Computed values

rhombohedral Sb2Te3 in R-3m, Co on Sb's site | DD-RSH-CAM (remark: this charge state isn't settled) | closest cobalt–tellurium distance, charge state -1 2.84 Å | distance of the Co atom from the lattice site, charge -1 0.10 Å